First-principles data

Formula & System & Functional & Remark & Result \\
\hline
gaseous MoO2MeCl & name: chloro(methyl)dioxomolybdenum & ωB97X-D3(BJ) & - & O-Mo-O angle 109 degrees \\
amorphous Si2N2O functionalized with NH2 at 1.7/nm², OH at 3.4/nm² and NH at 3.4/nm² & reaction O-H* + SnCl4 → O-SnCl3* + HCl, surface cell area 1.18 nm², p = 10 Pa & transition-state theory on ωB97M-V//r2SCAN+rVV10 & r2SCAN+rVV10 missed its lab check on sticking probabilities; its edge-sharing tetrahedra may be unusually reactive; one patch of a glass that a learned potential made; the slab has a lower form; with estimated vibrations & log10 of the net rate per site in s⁻¹, ignoring competing reactions (150 °C) 1.0; log10 of the net rate per site in s⁻¹, ignoring competing reactions (250 °C) 0.7; log10 of the net rate per site in s⁻¹, ignoring competing reactions (350 °C) 0.3; log10 of the net rate per site in s⁻¹, ignoring competing reactions (450 °C) 0.0 \\
gaseous OCH2CF3 & name: 2,2,2-trifluoroethoxyl radical & ωB97M-V//ωB97X-D3(BJ) & - & adiabatic electron affinity 2.45 eV \\
Zn/Ti co-substituted wurtzite AlN with cation-site fractions of 16.7% Zn and 16.7% Ti & (0001) film, 0% epitaxial strain, one Al32Zn8Ti8N48 SQS supercell, single-domain state & r2SCAN+rVV10 & not checked against measurements & piezoelectric constant e33 1.61 C/m²; piezoelectric constant e31 -0.54 C/m²; piezoelectric constant e15 -0.24 C/m²; piezoelectric constant e31,f of a clamped film -1.21 C/m² \\
Rh self-diffusion along the coincidence interface of Rh(111) with Ti(0001) & matched at 16:13 surface cells, rotated by 13.9°, Ti strained by 1.6% and 1.6% & DFT-PBEsol & the same calculation in r2SCAN missed its lab check; an idealized interface; metastable, as the host can rebuild around the defect & formation energy of the Rh vacancy 1.64 eV \\
Sr substituting for Hf paired with an O vacancy at the 180° domain wall on (100) in polar orthorhombic (Pca2₁) HfO2 & with the tetragonal pattern reversed and the polar layers in register, charge 0, defect at (0, 0, 0) and (0.25, -0.25, 0.25) of the non-polar parent's cell, 3-fold O site, one defect per 51 Å² of wall, wall moving with oxygen crossing the cation plane & r2SCAN+rVV10 & not checked against measurements; the wall slides freely from some places; the top may be too high, as the path runs back on itself & highest overall climb for the wall to pass the defect (easier direction) 1.388 eV; highest overall climb for the wall to pass the defect (harder direction) 1.418 eV \\
interstitial H in a non-crystalline In-Ga-Zn mixed oxide (In:Ga:Zn = 1:1:4 by moles of metal) & total charge -1, r(H–In)₁ = 1.80 Å, r(H–In)₂ = 2.05 Å, r(H···O) = 2.53 Å to the nearest O & DFT-r2SCAN & a learned potential made the glass; this method's wavenumbers just missed their lab check & highest harmonic wavenumber of H 1611 cm-1; Bader charge of H -0.43 e \\
pristine Cu(111) & reaction Ru(tmm)(CO)3 → Ru(CO)3* + tmm* (Ru(tmm)(CO)3 = tricarbonyl(trimethylenemethane)ruthenium) at a full inhibitor layer of hexanethiol (bound by HexSH → C6H13S* + ½ H2; 6.1 per nm²), less one molecule per cell,, surface cell area 1.48 nm², p = 10 Pa & transition-state theory on optB88-vdW//r2SCAN+rVV10 & not checked against measurements; a surface atom is drawn up, over an unknown barrier; from a constrained structure, not a true saddle; the final products' energy is unknown; with estimated vibrations & log10 of the net rate per site in s⁻¹, ignoring competing reactions (150 °C) -40.3; log10 of the net rate per site in s⁻¹, ignoring competing reactions (250 °C) -32.6; log10 of the net rate per site in s⁻¹, ignoring competing reactions (350 °C) -27.4 \\